Relaxed structures from a DFT study of N on Si's site near the interface of SiO2 on Si(001)

They can include metastable forms and reference structures, such as a clean host or a free molecule. Learned potentials proposed many of the starting structures, and made any amorphous part.

A periodic cell (H6NO86Si165, charge -1), relaxed in r2SCAN:
258
Lattice="12.1738 0 0 0 12.1738 0 -0.3008 0.1299 29.8115" pbc="T T T"
O 0.941 8.228 0.086
Si 9.401 11.206 0.149
O 3.775 1.373 0.203
O 5.78 6.249 0.237
Si 2.415 8.868 0.517
O 10.455 10.025 0.482
Si 2.229 0.898 0.553
Si 7.141 10.567 0.647
Si 5.253 1.918 0.668
Si 11.772 3.887 0.655
Si 7.36 6.636 0.709
Si 4.34 5.608 0.799
Si 11.755 7.483 0.782
Si 9.479 3.237 0.859
O 9.932 0.247 1.062
Si 2.334 10.968 1.673
Si 6.115 0.097 1.904
Si 1.051 2.454 1.864
Si 10.93 9.347 1.927
Si 8.34 4.94 1.999
Si 7.214 8.61 1.962
Si 4.786 3.721 2.06
Si 0.097 5.638 2.111
Si 9.663 1.381 2.222
Si 3.355 7.357 2.19
Si 4.166 11.627 3.139
Si 2.793 3.318 3.229
Si 0.583 10.302 3.155
Si 10.243 5.508 3.277
Si 5.343 8.071 3.282
Si 9.063 9.092 3.341
Si 7.798 0.698 3.426
Si 11.589 1.777 3.433
Si 6.596 4.304 3.408
N 2.263 7.075 3.628
Si 2.169 5.364 4.309
Si 3.506 1.357 4.505
Si 1.409 8.419 4.467
Si 4.787 9.889 4.648
Si 10.85 3.686 4.66
Si 5.983 6.215 4.65
Si 9.702 7.295 4.699
Si 8.465 10.978 4.659
Si -0.005 12.07 4.674
Si 7.192 2.503 4.771
Si 0.548 4.453 5.862
Si 4.059 5.592 5.875
Si 11.639 7.93 5.888
Si 1.789 0.662 5.972
Si 5.305 1.884 5.986
Si 7.837 6.747 6.023
Si 2.99 9.233 6.01
Si 6.63 10.417 6.017
Si 10.299 11.573 6.01
Si 9.06 3.081 6.057
Si 1.164 2.572 7.238
Si 4.724 3.766 7.28
Si 3.598 7.379 7.344
Si 10.949 9.736 7.314
Si 5.991 0.076 7.356
Si 9.687 1.245 7.366
Si 8.436 4.921 7.388
Si -0.06 6.153 7.352
Si 7.234 8.574 7.378
Si 2.377 11.044 7.371
Si 7.836 0.672 8.707
Si 11.528 1.929 8.661
Si 2.955 3.123 8.678
Si 6.569 4.314 8.69
Si 10.283 5.545 8.715
Si 1.77 6.761 8.706
Si 5.413 7.954 8.74
Si 9.097 9.158 8.705
Si 0.545 10.424 8.713
Si 4.193 11.618 8.738
Si -0.062 0.106 10.05
Si 8.461 11.012 10.048
Si 3.567 1.297 10.057
Si 7.223 2.504 10.065
Si 10.908 3.721 10.074
Si 2.378 4.931 10.075
Si 5.999 6.115 10.11
Si 9.655 7.329 10.101
Si 1.137 8.579 10.059
Si 4.801 9.788 10.085
Si 1.753 0.689 11.443
Si 5.397 1.88 11.419
Si 9.06 3.135 11.428
Si 0.577 4.304 11.445
Si 11.493 7.953 11.429
Si 2.962 9.162 11.416
Si 6.633 10.414 11.425
Si 10.274 11.666 11.408
Si 4.176 5.516 11.494
Si 7.83 6.701 11.481
Si 10.845 9.801 12.732
Si 2.343 10.989 12.74
Si 6.007 0.072 12.794
Si 9.675 1.324 12.789
Si 4.813 3.663 12.836
Si -0.026 6.126 12.79
Si 3.539 7.368 12.833
Si 7.198 8.569 12.764
Si 1.192 2.506 12.866
Si 8.456 4.888 12.899
Si 7.831 0.769 14.145
Si 5.383 7.998 14.148
Si 9.003 9.224 14.092
Si 0.512 10.343 14.066
Si 4.152 11.573 14.112
Si 11.498 1.921 14.184
Si 10.365 5.532 14.174
Si 1.744 6.714 14.236
Si 3.055 3.028 14.275
Si 6.586 4.247 14.269
Si 9.726 7.428 15.421
Si 8.373 11.083 15.423
Si -0.092 12.17 15.397
Si 5.981 6.186 15.484
Si 1.06 8.563 15.548
Si 4.779 9.799 15.538
Si 3.599 1.115 15.624
Si 10.93 3.723 15.624
Si 2.505 4.906 15.598
Si 7.154 2.41 15.747
Si 7.95 6.616 16.645
Si 10.289 11.454 16.703
Si 1.778 0.112 16.798
Si 2.84 9.361 16.82
Si 6.447 10.936 16.775
Si 8.897 3.575 16.883
Si 0.685 4.324 16.928
Si 11.258 8.478 16.88
Si 5.539 1.057 17.015
Si 4.311 5.586 17.015
O 8.311 5.092 17.127
O 10.745 9.976 17.253
O 2.33 10.832 17.322
O 0.381 5.774 17.609
H 4.806 4.358 17.71
H 10.047 0.17 17.871
O 7.849 7.637 17.918
O 1.256 0.766 18.199
O 1.052 3.354 18.197
O 3.079 8.43 18.17
O 6.882 10.164 18.176
O 9.235 3.131 18.429
O 11.353 7.856 18.392
Si 4.146 7.3 18.672
Si 11.706 6.357 18.85
Si 7.027 8.684 18.824
O 10.357 5.5 19.029
O 5.538 8.076 18.988
Si 1.575 2.089 19.053
Si 4.602 1.333 19.236
O 3.186 2.172 19.265
Si 9.663 4.164 19.612
O 4.33 12.011 19.852
O 5.6 2.127 20.243
O 0.431 6.338 20.176
O 3.717 6.709 20.154
O 7.826 8.824 20.22
O 0.768 1.975 20.455
O 10.757 3.425 20.507
O 8.388 4.625 20.465
H 2.146 10.989 20.641
O 6.062 5.715 20.824
O 10.569 0.877 21.147
O 7.98 1.469 21.119
H 2.42 7.95 21.11
Si 3.473 11.382 21.107
Si 11.521 2.199 21.196
O 8.693 11.145 21.156
Si 4.692 6.337 21.423
Si 6.531 2.023 21.562
Si 7.259 4.918 21.559
Si 8.119 9.687 21.558
Si 9.096 0.439 21.678
Si 0.55 6.926 21.673
O 4.225 10.098 21.743
O 1.736 8.016 21.785
O 11.333 7.635 22.066
O 6.712 3.515 22.163
O 5.038 7.678 22.244
O 3.347 0.345 22.258
O 4.01 5.207 22.358
O 6.732 9.776 22.371
O 9.216 9.022 22.517
O 0.785 5.653 22.644
Si 5.238 9.232 22.648
O 5.854 1.069 22.695
O 11.759 2.645 22.734
O 7.766 5.838 22.794
O 9.938 4.546 23.236
Si 10.405 8.223 23.236
O 9.032 0.52 23.293
Si 4.33 1.109 23.285
O 3.888 2.659 23.265
Si 3.871 4.219 23.64
Si 10.986 3.495 23.878
Si 8.942 5.644 23.894
O 9.748 7.024 24.113
Si 1.064 5.308 24.193
O 11.304 9.137 24.233
O 4.989 9.39 24.249
O 2.447 4.51 24.331
O 11.312 0.221 24.474
Si 9.855 0.905 24.622
O 4.243 0.386 24.743
O -0.105 4.323 24.747
O 5.025 4.499 24.747
O 10.1 2.496 24.784
O 1.119 6.683 25.024
O 1.707 11.93 25.022
O 4.767 7.022 25.213
O 8.37 5.131 25.304
Si 5.418 8.47 25.522
Si 0.222 12.138 25.636
O 7.045 8.429 25.672
Si 11.168 9.363 25.845
Si 3.087 12.218 25.84
O 9.072 0.39 25.915
Si 4.919 5.59 25.944
O 9.571 9.397 26.062
O 11.9 10.74 26.327
Si 1.094 7.357 26.496
O 0.32 1.319 26.562
O 2.246 8.494 26.561
O 11.842 8.12 26.651
Si 8.087 9.204 26.657
O 2.91 1.368 26.764
Si 7.735 5.038 26.785
O 6.266 5.712 26.818
O 3.667 5.213 26.871
O 4.805 8.952 26.944
O 7.466 10.688 26.853
O 3.278 10.965 26.851
O 7.442 3.497 27.158
Si 8.272 12.047 27.205
Si 3.306 9.421 27.361
Si 1.554 1.902 27.493
O 1.324 6.159 27.572
O 7.213 0.974 27.708
O 1.76 3.516 27.698
O 8.712 5.799 27.829
Si 2.436 5.002 27.895
O 8.262 8.413 28.048
Si 7.214 2.451 28.367
O 9.319 11.721 28.391
O 1.244 1.132 28.881
Si 8.726 7.078 28.871
O 3.021 9.217 28.948
H 11.863 4.264 29.054
O 5.802 2.581 29.162
H 6.074 10.465 29.204
O 8.462 2.671 29.351
O 3.034 5.27 29.376
O 10.245 7.263 29.471

A periodic cell (H6NO86Si165, net moment 1 μB), relaxed in r2SCAN:
258
Lattice="12.1738 0 0 0 12.1738 0 -0.3008 0.1299 29.8115" pbc="T T T"
Si 9.37 11.205 0.121
O 3.834 1.363 0.188
O 5.916 6.085 0.16
Si 2.289 0.877 0.521
Si 2.413 8.853 0.477
O 10.409 10.027 0.491
Si 7.106 10.538 0.623
Si 5.319 1.884 0.676
Si 4.442 5.493 0.667
Si 7.424 6.614 0.696
Si 11.767 7.635 0.725
Si 11.992 3.947 0.764
Si 9.627 3.304 0.892
O 9.882 0.267 1.019
Si 2.336 10.941 1.682
Si 6.122 0.057 1.918
Si 1.156 2.397 1.927
Si 7.082 8.566 1.944
Si 8.513 5.011 2.037
Si 3.22 7.056 1.969
Si 10.859 9.39 1.956
Si 4.88 3.686 2.061
Si 0.275 5.87 2.077
Si 9.682 1.392 2.198
N 1.898 6.123 2.875
Si 0.484 10.44 3.145
Si 4.175 11.551 3.146
Si 2.958 3.111 3.286
Si 5.154 7.935 3.253
Si 8.957 9.087 3.336
Si 7.811 0.706 3.416
Si 11.598 1.799 3.431
Si 6.703 4.309 3.39
Si 10.415 5.605 3.376
Si 2.293 5.083 4.332
Si 3.551 1.214 4.562
Si 5.996 6.187 4.627
Si 4.727 9.795 4.629
Si 10.873 3.695 4.673
Si 9.662 7.356 4.746
Si 1.077 8.742 4.679
Si 8.426 10.98 4.664
Si 12.118 12.132 4.716
Si 7.207 2.498 4.771
Si 0.56 4.429 5.89
Si 4.083 5.609 5.869
Si 1.772 0.644 6.006
Si 5.324 1.865 6.001
Si 7.802 6.757 6.04
Si 11.484 8.037 6.044
Si 2.923 9.24 6.019
Si 6.574 10.389 5.997
Si 10.248 11.583 6.036
Si 9.058 3.099 6.06
Si 1.154 2.557 7.272
Si 4.694 3.75 7.275
Si 12.095 6.171 7.345
Si 3.544 7.383 7.338
Si 5.972 0.053 7.366
Si 9.662 1.263 7.38
Si 8.414 4.928 7.393
Si 7.199 8.584 7.392
Si 10.848 9.809 7.443
Si 2.347 11.04 7.415
Si 7.811 0.671 8.716
Si 11.505 1.926 8.681
Si 2.939 3.124 8.699
Si 6.54 4.32 8.686
Si 10.265 5.55 8.716
Si 1.736 6.759 8.719
Si 5.37 7.959 8.735
Si 9.014 9.182 8.779
Si 0.515 10.437 8.763
Si 4.171 11.626 8.76
Si -0.082 0.12 10.087
Si 3.549 1.303 10.08
Si 7.19 2.507 10.065
Si 10.885 3.728 10.081
Si 2.355 4.934 10.088
Si 5.968 6.121 10.107
Si 9.629 7.33 10.115
Si 1.111 8.578 10.079
Si 4.772 9.79 10.097
Si 8.412 11.037 10.099
Si 5.378 1.887 11.435
Si 9.033 3.139 11.427
Si 11.467 7.953 11.443
Si 2.938 9.164 11.43
Si 10.249 11.673 11.432
Si 1.735 0.701 11.468
Si 0.554 4.307 11.455
Si 4.154 5.523 11.502
Si 7.802 6.7 11.485
Si 6.59 10.424 11.455
Si 10.824 9.803 12.745
Si 5.975 0.081 12.817
Si 9.652 1.335 12.799
Si 4.794 3.672 12.845
Si -0.046 6.129 12.8
Si 3.52 7.373 12.844
Si 7.177 8.571 12.773
Si 2.321 10.993 12.753
Si 1.173 2.516 12.883
Si 8.431 4.889 12.903
Si 8.983 9.223 14.101
Si 0.491 10.346 14.077
Si 4.125 11.579 14.128
Si 7.811 0.773 14.153
Si 11.476 1.927 14.193
Si 10.344 5.531 14.177
Si 1.726 6.718 14.244
Si 5.365 7.999 14.158
Si 3.039 3.036 14.284
Si 6.567 4.25 14.277
Si 9.712 7.427 15.425
Si 8.358 11.086 15.425
Si -0.114 12.175 15.403
Si 5.967 6.188 15.491
Si 4.764 9.803 15.545
Si 3.58 1.124 15.632
Si 10.915 3.729 15.631
Si 2.494 4.914 15.602
Si 1.043 8.567 15.556
Si 7.138 2.413 15.753
Si 7.937 6.616 16.649
Si 10.27 11.456 16.712
Si 1.76 0.12 16.8
Si 2.824 9.368 16.825
Si 6.434 10.941 16.777
Si 8.885 3.577 16.889
Si 0.676 4.331 16.929
Si 11.242 8.479 16.887
Si 5.527 1.058 17.011
Si 4.297 5.592 17.021
O 8.295 5.091 17.132
O 10.724 9.976 17.253
O 2.312 10.839 17.32
O 0.376 5.787 17.595
H 4.788 4.363 17.716
H 10.024 0.171 17.878
O 7.841 7.643 17.914
O 1.24 0.778 18.197
O 1.049 3.366 18.197
O 3.066 8.439 18.172
O 6.88 10.173 18.175
O 9.233 3.127 18.428
O 11.342 7.859 18.397
Si 4.138 7.313 18.67
Si 11.706 6.359 18.847
Si 7.023 8.692 18.822
Si 1.577 2.098 19.049
O 10.362 5.492 19.02
O 5.532 8.089 18.979
Si 4.599 1.329 19.227
O 3.189 2.174 19.25
Si 9.668 4.16 19.61
O 4.323 12.004 19.832
O 5.608 2.116 20.225
O 0.442 6.334 20.164
O 3.717 6.721 20.151
O 7.827 8.827 20.214
O 0.783 1.982 20.455
O 10.764 3.422 20.503
O 8.394 4.627 20.46
H 2.146 10.972 20.631
O 6.07 5.723 20.811
O 10.584 0.873 21.134
O 7.997 1.476 21.101
H 2.424 7.97 21.112
O 8.7 11.149 21.143
Si 3.474 11.37 21.09
Si 11.532 2.197 21.189
Si 4.699 6.341 21.411
Si 6.543 2.018 21.541
Si 7.26 4.916 21.547
Si 8.127 9.692 21.549
Si 9.109 0.441 21.661
Si 0.557 6.93 21.659
O 4.232 10.088 21.727
O 1.731 8.031 21.777
O 11.33 7.628 22.039
O 6.708 3.512 22.143
O 3.356 0.331 22.242
O 5.046 7.676 22.244
O 4.011 5.2 22.326
O 6.74 9.78 22.364
O 9.224 9.03 22.511
O 0.796 5.664 22.639
Si 5.247 9.233 22.638
O 5.872 1.053 22.67
O 11.775 2.64 22.727
O 7.769 5.828 22.788
O 3.909 2.643 23.235
O 9.95 4.537 23.225
Si 10.411 8.217 23.215
O 9.046 0.527 23.278
Si 4.35 1.094 23.258
Si 3.887 4.203 23.6
Si 11.004 3.493 23.868
Si 8.954 5.638 23.875
O 9.754 7.019 24.094
Si 1.087 5.296 24.177
O 11.322 9.112 24.219
O 5.008 9.402 24.242
O 2.462 4.481 24.296
O 11.331 0.195 24.448
Si 9.884 0.9 24.599
O 4.268 0.372 24.719
O -0.089 4.323 24.737
O 5.056 4.497 24.69
O 10.132 2.487 24.781
O 1.166 6.654 25.036
O 1.73 11.904 24.994
O 4.806 7.027 25.171
O 8.395 5.128 25.294
Si 5.442 8.473 25.505
Si 0.243 12.102 25.604
O 7.067 8.438 25.679
Si 11.19 9.336 25.829
Si 3.111 12.198 25.806
O 9.108 0.387 25.899
Si 4.948 5.587 25.883
O 9.594 9.392 26.058
O -0.243 10.707 26.306
O 0.332 1.271 26.548
Si 1.118 7.338 26.498
O 11.856 8.088 26.641
O 2.255 8.488 26.568
O 2.93 1.344 26.738
Si 8.107 9.224 26.651
Si 7.756 5.054 26.767
O 3.67 5.211 26.775
O 6.276 5.703 26.788
O 7.485 10.711 26.846
O 3.305 10.954 26.831
O 4.822 8.931 26.936
O 7.486 3.518 27.171
Si 8.322 12.053 27.194
Si 3.328 9.414 27.344
Si 1.569 1.878 27.447
O 1.746 3.498 27.598
O 1.371 6.155 27.597
O 7.335 1.008 27.773
Si 2.467 4.954 27.812
O 8.728 5.838 27.808
O 8.292 8.454 28.061
Si 7.334 2.495 28.405
O 9.363 11.678 28.372
O 1.282 1.155 28.871
Si 8.751 7.105 28.854
O 3.049 9.23 28.943
O 5.934 2.575 29.232
H -0.093 4.303 29.161
H 6.021 10.486 29.184
O 8.606 2.823 29.345
O 3.146 5.085 29.278
O 10.27 7.257 29.491
O 0.598 8.501 29.796

A periodic cell (H6NO86Si165, net moment 1 μB), relaxed in r2SCAN:
258
Lattice="12.1738 0 0 0 12.1738 0 -0.3008 0.1299 29.8115" pbc="T T T"
O 0.938 8.304 0.019
Si 9.377 11.232 0.129
O 3.78 1.375 0.214
O 5.787 6.243 0.234
Si 2.425 8.888 0.5
O 10.449 10.07 0.476
Si 2.234 0.913 0.554
Si 11.776 3.798 0.581
Si 11.713 7.621 0.645
Si 7.127 10.571 0.638
Si 5.261 1.919 0.665
Si 7.364 6.649 0.693
Si 4.347 5.595 0.778
Si 9.467 3.224 0.854
O 9.914 0.273 1.04
Si 2.339 10.975 1.675
Si 6.12 0.101 1.904
Si 1.071 2.467 1.897
Si 12.043 5.696 1.854
Si 10.913 9.388 1.921
Si 8.354 4.948 1.984
Si 7.188 8.611 1.955
Si 4.808 3.725 2.055
Si 9.663 1.38 2.226
Si 3.313 7.305 2.181
Si 4.171 11.636 3.141
Si 0.596 10.271 3.155
Si 2.833 3.334 3.252
Si 10.237 5.496 3.315
Si 5.311 8.059 3.279
Si 9.047 9.093 3.332
Si 7.803 0.695 3.431
Si 11.601 1.755 3.433
Si 6.617 4.304 3.405
N 2.159 6.923 3.588
Si 3.516 1.36 4.521
Si 2.345 5.331 4.495
Si 1.386 8.342 4.458
Si 6.026 6.224 4.645
Si 4.79 9.887 4.646
Si 10.898 3.671 4.671
Si 9.717 7.315 4.704
Si 8.472 10.975 4.664
Si 0.011 12.046 4.68
Si 7.218 2.507 4.773
Si 0.58 4.449 5.904
Si 11.642 7.923 5.91
Si 1.799 0.651 5.98
Si 5.331 1.882 5.992
Si 4.184 5.6 5.976
Si 7.862 6.751 6.034
Si 2.991 9.199 5.985
Si 6.637 10.408 6.018
Si 10.309 11.565 6.014
Si 9.087 3.085 6.062
Si 1.182 2.555 7.26
Si 4.766 3.733 7.329
Si 10.96 9.737 7.328
Si 6.005 0.068 7.359
Si 9.705 1.243 7.369
Si 8.458 4.92 7.397
Si -0.05 6.152 7.376
Si 3.619 7.396 7.38
Si 7.251 8.576 7.388
Si 2.385 11.017 7.36
Si 7.852 0.669 8.71
Si 11.539 1.923 8.675
Si 2.97 3.113 8.7
Si 6.605 4.308 8.718
Si 10.295 5.541 8.735
Si 1.784 6.757 8.725
Si 9.11 9.155 8.718
Si 0.56 10.419 8.721
Si 4.202 11.603 8.732
Si 5.44 7.961 8.764
Si -0.045 0.101 10.06
Si 3.58 1.28 10.063
Si 7.247 2.492 10.082
Si 10.922 3.715 10.088
Si 2.393 4.926 10.09
Si 6.017 6.113 10.125
Si 9.668 7.329 10.116
Si 1.152 8.578 10.072
Si 4.818 9.792 10.1
Si 8.477 11.013 10.056
Si 5.411 1.872 11.425
Si 9.078 3.129 11.444
Si 11.507 7.952 11.44
Si 2.978 9.16 11.427
Si 6.65 10.417 11.436
Si 10.289 11.664 11.416
Si 1.767 0.684 11.454
Si 0.591 4.301 11.457
Si 4.191 5.514 11.506
Si 7.845 6.7 11.496
Si 10.858 9.8 12.741
Si 6.021 0.07 12.806
Si 9.693 1.319 12.802
Si 4.825 3.657 12.841
Si -0.013 6.125 12.799
Si 3.553 7.366 12.842
Si 7.212 8.57 12.774
Si 2.356 10.985 12.751
Si 1.207 2.502 12.875
Si 8.469 4.885 12.91
Si 9.015 9.225 14.102
Si 0.524 10.342 14.075
Si 4.165 11.572 14.12
Si 7.845 0.767 14.154
Si 11.514 1.92 14.194
Si 10.378 5.531 14.182
Si 1.757 6.712 14.244
Si 5.395 7.998 14.156
Si 3.068 3.026 14.283
Si 6.597 4.243 14.275
Si 9.736 7.427 15.426
Si 8.384 11.083 15.433
Si -0.08 12.17 15.404
Si 5.991 6.182 15.488
Si 4.791 9.798 15.545
Si 3.612 1.114 15.63
Si 10.942 3.724 15.629
Si 2.516 4.904 15.604
Si 1.069 8.562 15.553
Si 7.164 2.407 15.753
Si 7.959 6.614 16.648
Si 10.301 11.456 16.712
Si 1.79 0.113 16.804
Si 2.85 9.361 16.823
Si 6.456 10.937 16.784
Si 8.908 3.572 16.886
Si 0.694 4.329 16.934
Si 11.267 8.478 16.885
Si 5.551 1.059 17.023
Si 4.321 5.583 17.019
O 8.32 5.088 17.124
O 10.756 9.977 17.253
O 2.341 10.832 17.324
O 0.394 5.78 17.611
H 4.817 4.353 17.709
H 10.06 0.173 17.878
O 7.856 7.635 17.918
O 1.268 0.769 18.201
O 1.053 3.356 18.2
O 3.084 8.427 18.168
O 6.89 10.162 18.181
O 9.247 3.125 18.428
O 11.357 7.856 18.395
Si 4.151 7.297 18.673
Si 7.033 8.681 18.828
Si 11.713 6.357 18.852
O 10.366 5.495 19.022
O 5.544 8.072 18.986
Si 1.583 2.093 19.057
Si 4.606 1.342 19.241
O 3.194 2.184 19.262
Si 9.67 4.162 19.61
O 4.326 12.018 19.845
O 3.715 6.705 20.149
O 0.431 6.344 20.181
O 7.831 8.818 20.222
O 5.602 2.13 20.251
O 0.777 1.975 20.458
O 10.764 3.426 20.508
O 8.39 4.624 20.454
H 2.131 11.013 20.63
O 6.059 5.706 20.813
O 10.575 0.878 21.144
O 7.984 1.469 21.115
H 2.416 7.976 21.113
Si 3.466 11.383 21.094
Si 11.528 2.199 21.196
O 8.697 11.145 21.151
Si 4.692 6.33 21.415
Si 7.262 4.918 21.548
Si 6.538 2.025 21.567
Si 8.113 9.691 21.556
Si 9.101 0.439 21.67
Si 0.548 6.943 21.674
O 4.208 10.077 21.7
O 1.733 8.032 21.788
O 11.329 7.652 22.065
O 6.722 3.518 22.165
O 5.043 7.672 22.234
O 3.36 0.326 22.265
O 4.008 5.201 22.35
O 6.716 9.789 22.354
O 9.199 9.028 22.531
Si 5.224 9.232 22.619
O 5.861 1.073 22.704
O 11.767 2.649 22.733
O 0.782 5.672 22.65
O 7.771 5.848 22.776
O 9.944 4.554 23.222
Si 10.397 8.232 23.235
O 9.037 0.522 23.286
Si 4.335 1.105 23.287
O 3.881 2.652 23.262
Si 3.865 4.213 23.63
Si 10.991 3.505 23.869
Si 8.944 5.65 23.875
O 9.748 7.027 24.113
Si 1.065 5.315 24.193
O 11.288 9.146 24.24
O 4.956 9.401 24.218
O 2.444 4.51 24.326
O 11.315 0.228 24.474
Si 9.86 0.918 24.61
O -0.107 4.334 24.747
O 5.017 4.496 24.74
O 4.244 0.392 24.753
O 10.102 2.507 24.775
O 1.13 6.684 25.037
O 1.707 11.926 25.039
O 4.753 7.029 25.182
O 8.362 5.128 25.282
Si 5.401 8.479 25.481
O 7.03 8.452 25.612
Si 0.218 12.138 25.64
Si 11.157 9.368 25.849
Si 3.09 12.22 25.846
O 9.073 0.414 25.906
Si 4.909 5.602 25.92
O 9.56 9.394 26.086
O 11.885 10.745 26.335
Si 1.089 7.364 26.502
O 0.316 1.317 26.572
O 2.239 8.503 26.581
Si 8.049 9.23 26.614
O 11.836 8.125 26.654
O 2.909 1.366 26.779
Si 7.723 5.056 26.757
O 6.255 5.73 26.796
O 7.439 10.718 26.802
O 3.661 5.238 26.861
O 4.808 8.95 26.919
O 3.285 10.972 26.867
O 7.44 3.522 27.163
Si 8.25 12.066 27.174
Si 3.318 9.423 27.357
Si 1.551 1.91 27.488
O 1.318 6.171 27.591
O 7.195 0.992 27.69
O 1.758 3.526 27.684
O 8.697 5.834 27.797
Si 2.434 5.009 27.879
O 8.151 8.446 28.021
Si 7.203 2.464 28.353
O 9.284 11.73 28.373
Si 8.68 7.126 28.813
O 1.234 1.17 28.898
H 11.873 4.133 28.978
O 3.06 9.213 28.957
O 5.796 2.594 29.16
H 6.055 10.477 29.197
O 8.445 2.668 29.354
O 3.038 5.252 29.369
O 10.213 7.381 29.359
